- intergranular diffusion of W along the Σ9 (114)[1-10] symmetric tilt boundary in bcc Mo: RPBE (remark: the same calculation in r2SCAN missed its lab check) segregation energy referenced to the solute's lowest-energy site in bulk Mo (negative values favor segregation) 0.00 eV
- nitrogen diffusion along the CSL heterointerface of Mo(110) and Ti(0001), 15:14 surface unit cells, twist angle 0.4°, in-plane strain in Ti of 1.4% and -0.6%: DFT (PBEsol) (remark: the same calculation in r2SCAN missed its lab check; an idealized interface; metastable, as the host can rebuild around the defect; may depend on the cell's width; some host atoms leave their sites in the lowest form; the defect probably lies lower away from the interface; a lower structure of the clean boundary exists) segregation energy referenced to the solute's lowest-energy site in bulk Mo (negative values favor segregation) -3.77 eV